DFT results

A Zn atom (neighbours O at 1.89, 1.96, 1.97 and 2.04 Å; nearest metal In at 3.05 Å) in amorphous 2:1:1 indium-gallium-zinc oxide (pristine structure from quench run 7) was studied in r2SCAN ΔSCF (remark: not checked against measurements; a learned potential made the glass), where its XPS chemical shift ΔE_b of the Zn 2p level relative to its mean in the defect-free film equals -0.40 eV.
A Zn atom (neighbours O at 1.94, 1.98 and 2.01 Å; H at 1.62 Å; nearest metal Zn at 2.88 Å; 1.62 Å from the defect) at an O vacancy holding one H (charge -1; as H on metal; the missing O was bonded to 1 In and 3 Zn; nearest metals Zn at 1.6 Å, Zn at 1.8 Å, In at 2.0 Å, Zn at 2.1 Å and Zn at 3.5 Å) in amorphous 1:1:4 indium-gallium-zinc oxide was studied in r2SCAN ΔSCF (remark: not checked against measurements; a learned potential made the glass; it may ionize in a larger cell; metals trap two of the electrons, and in HSE06 such forms are almost never as stable as charge +1; without the cell's charged background, about 0.2 eV higher per unit of positive charge), where its XPS chemical shift ΔE_b of the Zn 2p level relative to its mean in the defect-free film equals 0.00 eV.
Within LAK ΔSCF on r2SCAN geometries, a Zn atom (neighbours O at 1.85, 1.90 and 1.95 Å; nearest metal Zn at 3.03 Å; 2.69 Å from the defect) at an O vacancy (charge +2; the missing O was bonded to 2 In, 1 Ga and 1 Zn; nearest metals Ga at 2.1 Å, In at 2.4 Å, In at 2.5 Å, Zn at 2.7 Å and In at 3.0 Å) in amorphous In-Ga-Zn oxide (In:Ga:Zn = 4:2:3) (remark: not checked against measurements; a learned potential made the glass; without the cell's charged background, about 0.2 eV higher per unit of positive charge) is found to have a XPS chemical shift ΔE_b of the Zn 2p level relative to its mean in the defect-free film of 0.48 eV.
Within HSE06 ΔSCF, a Zn atom (bonded to 3 O at 1.92 to 2.00 Å; 6.2 Å into the amorphous InGa3Zn2O8 from the interface) in a stack of amorphous Al2O3 film on amorphous InGa3Zn2O8 (remark: atoms' shifts narrowly missed their lab check; one small model of the interface) is found to have a Zn 2p chemical shift from the average binding energy in the bulk-like region of the amorphous InGa3Zn2O8 of 0.75 eV.
A Zn atom (with a share of the trapped electrons; neighbours O at 1.98, 1.99 and 2.06 Å; nearest metal Zn at 2.51 Å; 1.91 Å from the defect) at an O vacancy (charge 0; the missing O was bonded to 4 Zn; nearest metals Zn at 1.5 Å, Zn at 1.9 Å, Zn at 2.2 Å, Zn at 2.3 Å and Zn at 3.3 Å) in amorphous In-Zn oxide (In:Zn = 1:3) was studied in HSE06 ΔSCF on r2SCAN geometries (remark: not checked against measurements; a learned potential made the glass; includes a lasting rearrangement of the glass), where its XPS chemical shift ΔE_b of the Zn 2p level relative to its mean in the defect-free film equals -0.15 eV.
A Zn atom (neighbours O at 1.85, 1.90 and 2.02 Å; H at 1.66 Å; nearest metal Zn at 2.81 Å; 1.62 Å from the defect) at an O vacancy holding one H (charge -1; as H on metal; the missing O was bonded to 1 In, 1 Ga and 2 Zn; nearest metals Zn at 1.6 Å, Zn at 1.9 Å, Ga at 2.2 Å, In at 2.6 Å and Ga at 3.0 Å) in amorphous InGaZnO4 (cooled at 3 K/ps) was studied in HSE06 ΔSCF on r2SCAN geometries (remark: not checked against measurements; a learned potential made the glass; metals trap two of the electrons, and in HSE06 such forms are almost never as stable as charge +1; without the cell's charged background, about 0.2 eV higher per unit of positive charge), where its XPS chemical shift ΔE_b of the Zn 2p level relative to its mean in the defect-free film equals 0.20 eV.
Within r2SCAN ΔSCF, a zinc-vacancy complex in diamond cubic elemental silicon [Fd-3m, cubic] (charge 0, atom: Zn with 6 Si at 2.75 Å, part of the defect) (remark: such values missed their lab check, which had only other elements; one k-point can split like atoms by about 0.3 eV; less sure, as charge may have moved towards the hole) is found to have a Zn 2p XPS chemical shift vs. Zn on the Si site (q = -2) of 1.43 eV and a final-state component of the Zn 2p CLS (vs. Zn_Si with q = -2) of 0.33 eV.
Within r2SCAN ΔSCF on HSE06 geometries, a Zn atom (bonded to 4 O at 1.86 to 2.17 Å; 4.3 Å from the defect's centre; 1.3 Å into the amorphous InGaZnO4 from the interface) at an O vacancy with added H (charge +3; 1.2 Å into the amorphous InGaZnO4 from the interface) in a stack of amorphous SiO2 on amorphous InGaZnO4 (remark: atoms' shifts narrowly missed their lab check; one small model of the interface; includes a wider rearrangement of the stack; atoms move off their sites; the passivant doesn't stay bonded at the defect) is found to have a ΔBE(Zn 2p) vs. the interior mean of defect-free amorphous InGaZnO4 of 1.04 eV.